Computed values

Within SCAN+rVV10, rhombohedral BiFeO3 in R3c (-3% biaxial strain in the (0001) plane) is found to have a largest spin moment on one atom of 3.939 μB, an energy relative to the unstrained cell of 24.74 meV/atom and a mean in-plane stress, positive in tension of -10.71 GPa. When unstrained BiFeO3 (perovskite, R3c) is measured, the ordered moment is 3.7 μB (for Fe, neutron diffraction).